First-principles data

With r2SCAN meta-GGA, we obtain for N4Si2Ta (P-6m2) (remark: the magnetic order is undecided) a maximum local magnetic moment of 0.29 Bohr magnetons, a net magnetization of 0.12 T, an abs((N_↑ − N_↓)/(N_↑ + N_↓)) at EF of 75 % and a ferromagnetic stabilization energy relative to the lowest competing magnetic order of 0.0 meV per magnetic atom.
With r²SCAN+U+rVV10, we obtain for Ca2Cu(PO4)2 (C2/m) a maximum local magnetic moment of 0.72 Bohr magnetons, a net magnetization of 0.00 T and a ferromagnetic stabilization energy relative to the lowest competing magnetic order of -12 meV per magnetic atom.